{"formula": "S replacing Al at the Σ5 (310) symmetric tilt boundary about [001] in the θ phase CuAl2", "case": "one Al atom replaced by solute per 0.91 nm² of GB, 2.5 Å from the boundary plane", "xc": "r²SCAN", "remark": "not checked against measurements; the solute relaxes over 1 Å off that site", "segregation energy from a substitutional site in bulk CuAl2 (negative if bound) [eV]": -0.19}